Calculated properties

Crystal, System, Method, Remark, ΔBE(W 4f7/2) vs. gas-phase WF6 (reference W bonded to 6 F) [eV]
"hydroxylated β-Ga2O3(010), with 5.8 terminal OH and 5.8 bridging OH per nm²", "W atom (in F5W; bonded to 5 F, and to O of the surface) of the adsorbed product of the step O-H* + WF6 → O-WF5* + HF, coverage 0.73 per nm²", HSE06 ΔSCF on r²SCAN+rVV10 geometries, "not checked against measurements; the product may have lower forms; less sure, as electrons probably drifted into a level that the hole pulls down; less sure for a transition metal in a compound", -3.36